Computed values

amorphous In-Ga-Zn oxide (In:Ga:Zn = 1:2:1), Ga atom (bonded to 4 O; 2.45 Å from the defect) at interstitial H (charge +1; as a hydroxyl; nearest metals Ga at 2.4 Å, Ga at 2.5 Å, In at 2.6 Å, Ga at 2.7 Å and In at 3.0 Å)
functional: DFT (r2SCAN)
remark: not checked against measurements; a learned potential made the glass; without the cell's charged background, about 0.2 eV higher per unit of positive charge; with the core hole its sign may differ
initial-state Ga 1s core-level binding energy shift relative to the Ga average in the defect-free film: 0.29 eV
Ga 1s binding energy shift without final-state effects, relative to the same atom in the absence of the defect: 0.24 eV

interstitial H in non-crystalline Sn-Zn oxide of metal ratio Sn:Zn = 1:2, charge state -1, H bonded to two Zn atoms (1.65 and 1.71 Å), closest O 2.52 Å away from H
functional: DFT (r2SCAN)
remark: a learned potential made the glass; this method's wavenumbers just missed their lab check
highest-frequency H vibrational mode (harmonic): 1664 cm^-1
Bader charge of H: -0.43 e

gaseous Sn(SiH3)3, name: tris(silyl)tin
functional: binary-encounter-Bethe (BEB) theory on Hartree-Fock orbitals with an ωB97M-V threshold
remark: this method missed its lab check
σ$_{max}$ (total electron-impact ionization): 17.8 Å²

zinc-blende GaAs in F$\bar{4}$3m, point defect W$_\text{i}$, charge +3, spin 3/2, about Td symmetry, nucleus: Ga with 4 As at 2.37 to 2.53 Å and 1 W at 2.69 Å, 2.69 Å from the atom with the most spin, mean of 4 alike
functional: PBEsol on HSE06 geometries
Voronoi spin population of the atom: 0.046 electrons